At the DFT (r2SCAN) level, Si-site B at the coincidence heterointerface of CoSi2(111) (Si termination) with TaN(0001) (WC prototype, N termination) (substituting for Si 2.3 Å from the interface plane, one solute atom per 0.86 nm², matched at 7:12 surface cells, rotated by 10.9°, TaN strained by -2.2% and -2.2%) (remark: not checked against measurements; an idealized interface, with no sites tried inside the TaN; a lower structure may exist; the clean interface may be only metastable) shows an E_seg relative to a substitutional site in bulk CoSi2 (negative if bound) of -0.99 eV.
According to DFT (PBEsol), Si-site Cl at the Σ11 symmetric tilt grain boundary with (113) boundary plane and [1-10] tilt axis in fluorite CoSi2 (one solute atom per 0.94 nm²) (remark: not checked against measurements) has an E_seg,min (from a substitutional site in bulk CoSi2, negative if bound) of -0.91 eV.
At the RPBE level, Cu on an interfacial Si site (coincidence interface, Si-terminated CoSi2(111) / β-Si3N4(0001)) (one solute atom per 0.49 nm², matched at 4:1 surface cells, rotated by 0°, Si3N4 strained by -1.2% and -1.2%) (remark: not checked against measurements; an idealized interface, with no sites tried inside the Si3N4) shows an E_seg,min (from a substitutional site in bulk CoSi2, negative if bound) of -0.41 eV.